Calculated properties

| formula | symmetry | system | functional | cell volume per atom [Å³ per atom] |
|---|---|---|---|---|
| ZrTeHI | R3m | - | LDA | 21.3 |
| CsSrH3 | Pm-3m | -1% uniaxial strain along [001] | PBEsol | 22.0 |
| InGaAl4Sb4P2 | Cm | - | MACE-MPA-0+D3(BJ) (machine-learned potential) | 26.5 |
| NiCr2SnO6 | R3 | (11-20)-plane biaxial strain: -1.5% | rigid-ion Morse (force field) | 10.3 |
| Sc4RhCu2In | R-3m | - | PET-OMat-S (machine-learned potential) | 18.5 |
| Ti5Li3 | P4/mmm | - | HSE06 | 18.3 |
| B2Al4As5P | P3m1 | - | PBEsol | 19.4 |
| Ni3Au | I4/mmm | - | EAM (force field) | 12.4 |